PBE+D3(BJ) run on Sb₂SSeI₂, two-dimensional crystal finished: ionization energy = 6.05 eV
PBE+U run on CoPS₄, two-dimensional crystal finished: ionization energy = 5.93 eV
revPBE run on germanium monosulfide, two-dimensional crystal finished: ionization energy = 4.35 eV
DFT-PBE run on ZrSe2, sheet, +2.4% uniaxial strain along a shortest lattice vector finished: ionization energy = 5.63 eV
DFT-PBE run on HfTiS₂Se₂, two-dimensional crystal, +1.6% uniaxial strain along a shortest lattice vector finished: ionization energy = 5.52 eV
DFT-PBE run on tin diselenide, two-dimensional crystal finished: ionization energy = 6.05 eV
HSE06@PBE run on Al2SeS, sheet, -1% biaxial strain in its plane (remark: doubtful) finished: ionization energy = 6.53 eV
DFT-PBE run on Bi₂Sb₄Se₃Te₆, two-dimensional crystal, +4% biaxial strain in its plane finished: ionization energy = 5.33 eV